| formula | space group | functional | result |
|---|---|---|---|
| RbHIBr | Pm | r2SCAN+rVV10 | energy above the convex hull 56 meV per atom; crystal binding energy relative to isolated atoms 2.49 eV per atom; density ρ 3.33 g cm⁻³; formation energy with SOC -0.958 eV per atom |
| Y₃BiS₆ | P2₁/m | r2SCAN | density ρ 4.62 g cm⁻³ |
| Sr₄Rh₂Ga₃ | C2/m | r2SCAN | intensity reflection coefficient at 450 nm 42 %; intensity reflection coefficient at 550 nm 46 %; intensity reflection coefficient at 633 nm 54 %; intensity reflection coefficient at 650 nm 56 % |
| MgV₂Rh₃ | P4/mmm | r2SCAN | maximum sphere-projected spin moment 1.01 Bohr magnetons |